Simulation summary

KNb3O8 [Cmcm], (010) surface, slab: large
functional: the study of adsorption in HSE06+D4 (starting from r2SCAN's structures)
E_ads of OH (HSE06+D4): 2.49 eV

orthorhombic TiLa₂O₅(010) surface, slab: large
functional: the study of adsorption in HSE06+D4 (starting from r2SCAN's structures)
E_ads of OH (HSE06+D4): 1.85 eV